Computed values

We ran rev-vdW-DF2 on solid Pd(C10H5F7NO)2 (C10H5F7NO has SMILES [O-]C(=Cc1ccccn1)C(F)(F)C(F)(F)C(F)(F)F) (molecular crystal, space group P21/c, 2 formula units per primitive cell) (remark: this method missed its lab check on differences between like compounds; this functional's sublimation energies depend on the pseudopotentials) and found that its sublimation enthalpy ΔH<sub>sub</sub> at 298 K is 157.8 kJ/mol.